{"formula": "Al₃Ti", "sg": "No. 139", "case": "tungsten substituting for titanium, Strukturbericht D0_22", "xc": "r2SCAN", "remark": "not checked against measurements", "E_f − E_f,min for W sites, Al-rich limit bounded by zero native defect formation energy [eV]": 0.00, "E_f − E_f,min for W sites, Ti-rich limit bounded by zero native defect formation energy [eV]": 0.00, "defect formation energy relative to the lowest-energy W site, with chemical potentials halfway between their extremes [eV]": 0.00}
{"formula": "SiTi", "sg": "No. 62", "case": "tungsten substituting for titanium", "xc": "PBEsol", "remark": "not checked against measurements", "E_f − E_f,min for W sites, Ti-rich limit bounded by zero native defect formation energy [eV]": 0.90, "E_f − E_f,min for W sites, Si-rich limit bounded by zero native defect formation energy [eV]": 0.00, "defect formation energy relative to the lowest-energy W site, with chemical potentials halfway between their extremes [eV]": 0.00}
{"formula": "AlCu", "sg": "No. 12", "case": "tungsten substituting for aluminum, Al(4i) site with dNN = 2.50 Å (to Cu), cell angle β = 125°", "xc": "RPBE", "remark": "not checked against measurements", "E_f − E_f,min for W sites, Cu-rich limit bounded by zero native defect formation energy [eV]": 1.37, "E_f − E_f,min for W sites, Al-rich limit bounded by zero native defect formation energy [eV]": 2.17, "defect formation energy relative to the lowest-energy W site, with chemical potentials halfway between their extremes [eV]": 1.77}
{"formula": "Al₂Cu", "sg": "No. 140", "case": "tungsten substituting for aluminum", "xc": "r2SCAN", "remark": "not checked against measurements", "E_f − E_f,min for W sites, Cu-rich limit bounded by zero native defect formation energy [eV]": 0.00, "E_f − E_f,min for W sites, Al-rich limit bounded by zero native defect formation energy [eV]": 0.22, "defect formation energy relative to the lowest-energy W site, with chemical potentials halfway between their extremes [eV]": 0.00}
{"formula": "Al₃Ru₂", "sg": "No. 139", "case": "tungsten substituting for aluminum, aluminum site, Wyckoff 2a", "xc": "RPBE", "remark": "not checked against measurements", "E_f − E_f,min for W sites, Ru-rich limit bounded by zero native defect formation energy [eV]": 0.00, "E_f − E_f,min for W sites, Al-rich limit bounded by zero native defect formation energy [eV]": 0.00, "defect formation energy relative to the lowest-energy W site, with chemical potentials halfway between their extremes [eV]": 0.00}
{"formula": "AlIr", "sg": "No. 221", "case": "tungsten substituting for aluminum", "xc": "PBEsol", "remark": "not checked against measurements", "E_f − E_f,min for W sites, Ir-rich limit bounded by zero native defect formation energy [eV]": 1.02, "E_f − E_f,min for W sites, Al-rich limit bounded by zero native defect formation energy [eV]": 1.35, "defect formation energy relative to the lowest-energy W site, with chemical potentials halfway between their extremes [eV]": 1.19}
{"formula": "NbSi2", "sg": "P6222", "case": "W on Nb's site", "xc": "PBEsol", "remark": "not checked against measurements", "E_f − E_f,min for W sites, Nb-rich limit bounded by zero native defect formation energy [eV]": 0.21, "E_f − E_f,min for W sites, Si-rich limit bounded by zero native defect formation energy [eV]": 0.00, "defect formation energy relative to the lowest-energy W site, with chemical potentials halfway between their extremes [eV]": 0.00}
{"formula": "RuSi", "sg": "No. 221", "case": "tungsten substituting for ruthenium", "xc": "RPBE", "remark": "not checked against measurements", "E_f − E_f,min for W sites, Ru-rich limit bounded by zero native defect formation energy [eV]": 0.00, "E_f − E_f,min for W sites, Si-rich limit bounded by zero native defect formation energy [eV]": 0.00, "defect formation energy relative to the lowest-energy W site, with chemical potentials halfway between their extremes [eV]": 0.00}
{"formula": "PtSi", "sg": "No. 62", "case": "tungsten substituting for platinum", "xc": "r2SCAN", "remark": "not checked against measurements; the crystal distorts easily, so it may depend on the cell", "E_f − E_f,min for W sites, Pt-rich limit bounded by zero native defect formation energy [eV]": 0.00, "E_f − E_f,min for W sites, Si-rich limit bounded by zero native defect formation energy [eV]": 0.00, "defect formation energy relative to the lowest-energy W site, with chemical potentials halfway between their extremes [eV]": 0.00}
{"formula": "Al₃Ni₂", "sg": "No. 164", "case": "tungsten substituting for aluminum, Al sublattice, 2d sites", "xc": "RPBE", "remark": "not checked against measurements", "E_f − E_f,min for W sites, Ni-rich limit bounded by zero native defect formation energy [eV]": 0.77, "E_f − E_f,min for W sites, Al-rich limit bounded by zero native defect formation energy [eV]": 1.37, "defect formation energy relative to the lowest-energy W site, with chemical potentials halfway between their extremes [eV]": 1.07}
{"formula": "Ni₂Si", "sg": "No. 62", "case": "tungsten substituting for nickel, 4c nickel site, first neighbor a silicon atom 2.29 Å away", "xc": "r2SCAN", "remark": "not checked against measurements", "E_f − E_f,min for W sites, Ni-rich limit bounded by zero native defect formation energy [eV]": 0.86, "E_f − E_f,min for W sites, Si-rich limit bounded by zero native defect formation energy [eV]": 0.56, "defect formation energy relative to the lowest-energy W site, with chemical potentials halfway between their extremes [eV]": 0.56}
{"formula": "Al3Nb", "sg": "I4/mmm", "case": "W on Nb's site, D022 structure", "xc": "PBEsol", "remark": "not checked against measurements", "E_f − E_f,min for W sites, Al-rich limit bounded by zero native defect formation energy [eV]": 0.00, "E_f − E_f,min for W sites, Nb-rich limit bounded by zero native defect formation energy [eV]": 0.09, "defect formation energy relative to the lowest-energy W site, with chemical potentials halfway between their extremes [eV]": 0.00}
{"formula": "Si₂Zr", "sg": "No. 63", "case": "tungsten substituting for zirconium", "xc": "r2SCAN", "remark": "not checked against measurements", "E_f − E_f,min for W sites, Zr-rich limit bounded by zero native defect formation energy [eV]": 0.89, "E_f − E_f,min for W sites, Si-rich limit bounded by zero native defect formation energy [eV]": 0.00, "defect formation energy relative to the lowest-energy W site, with chemical potentials halfway between their extremes [eV]": 0.00}